Calculated properties

| Compound | Space group | System | Method | Result |
|---|---|---|---|---|
| VW3CN3 | Amm2, no. 38 | - | optPBE-vdW | density of states within about 0.2 eV of the Fermi level 0.442 states/eV per atom |
| Ba-In-Ga compound BaInGa3 | I-4m2, no. 119 | +3% biaxial strain in the (001) plane, other dimensions held | r2SCAN-L | density of states within about 0.2 eV of the Fermi level 0.296 states/eV per atom; energy relative to the unstrained cell 11.44 meV/atom; mean in-plane stress, positive in tension 2.694 GPa |
| Al-Hf-Bi compound AlHfBi | P4/nmm, no. 129 | on the lattice of MgHfBi | DFT-LDA | density of states within about 0.2 eV of the Fermi level 0.413 states/eV per atom |
| Nb-Ti-Mo compound NbTiMo2 | F-43m, no. 216 | - | DFT (PBEsol) | density of states within about 0.2 eV of the Fermi level 1.044 states/eV per atom; mean Fermi velocity 5.333 10⁵ m/s; shear modulus (Hill average) 59.12 GPa; Young's modulus (Hill average) 162.1 GPa; elastic constant C11 326.6 GPa; elastic constant C12 151.5 GPa |